Simulation summary

| Crystal | Case | Method | Remark | Deformation energy of the surface [eV] | Deformation energy of the adsorbate [eV] | Interaction energy of the deformed adsorbate and surface [eV] | Nonlocal dispersion term of the adsorption energy [eV] | Zero-point energy change on adsorption [eV] | Highest harmonic wavenumber of the adsorbate [cm-1] |
|---|---|---|---|---|---|---|---|---|---|
| H2 adsorbed on bare Ti(0001) | coverage 0.84 per nm², intact | r2SCAN+rVV10 | the slab's magnetism is unchecked; the slab's magnetism is probably much exaggerated; at best metastable, as a reacted form is lower in r2SCAN+rVV10 | 0.04 | 0.18 | -0.39 | -0.06 | 0.06 | 2623 |